We ran PBE+D3(BJ) on Cd3S2Se (P3m1, no. 156) (remark: doubtful: it includes the strain energy of another functional's geometry) and found that its E_f is -0.63 eV/atom.